Simulation summary

Calculations on the arsenic atom migrating along Si(III)-Si(III)-O at the interface of (001)-oriented silicon with SiO₂ (model B, entry no. 1, Si-Si distance of 2.26 Å and Si-O-Si angle of 123 degrees) with PET-MAD (a learned potential) yield a ΔE of the hop of 0.989 eV and a migration energy barrier of 3.97 eV.
With r2SCAN (CP2K, on a learned potential's structure), we obtain for C hopping along NH(for O)-Si⁴⁺-O at a Si(001)/SiO2 interface, model A (around 25: Si-O-Si 148° and 114°) a ΔE of the hop of 1.74 eV and a migration energy barrier of 3.83 eV.
Calculations on the Si(001)/SiO₂ interface (model A, ε = +0.7%) with Si hopping via O-Si⁴⁺-O around site 29 (θ(Si-O-Si) = 148°, 165°) with PET-MAD (a learned potential) yield a ΔE of the hop of 1.37 eV and a migration energy barrier of 1.67 eV.
With PET-MAD (a learned potential), we obtain for an elementary antimony jump along O–Si⁴⁺–O in the amorphous SiO₂ network (model A, around site 1, intertetrahedral Si–O–Si angles 119° and 138°) a ΔE of the hop of -0.0846 eV and a migration energy barrier of 0.355 eV.
With PET-MAD (a learned potential), we obtain for oxygen diffusion via Si⁰–Si²⁺–O at the +5.2% strained Si(001)/SiO₂ interface (model B, entry 32, d(Si–Si) = 2.38 Å, ∠Si–O–Si = 143°) a ΔE of the hop of 5.10 eV and a migration energy barrier of 5.10 eV.
With PET-MAD (a learned potential), we obtain for the C jump along Si(0)-Si(+1)-O (entry 75, Si-Si distance 2.45 Å, Si-O-Si angle 151°) in model A of the Si(111)-SiO₂ interface strained by -6.0% a ΔE of the hop of 3.04 eV and a migration energy barrier of 3.21 eV.
With PET-MAD (a learned potential), we obtain for P hopping along Si⁴⁺-O-Si⁴⁺ in amorphous SiO2, model A (across 1: Si-O-Si 119°) a ΔE of the hop of -0.249 eV and a migration energy barrier of 1.05 eV.
With PET-MAD (a learned potential), we obtain for the interfacial N hop in Si(001)/SiO₂ (model B, O-Si⁴⁺-O route around site 31, ∠Si-O-Si 157°/141°) a ΔE of the hop of 0.658 eV and a migration energy barrier of 2.13 eV.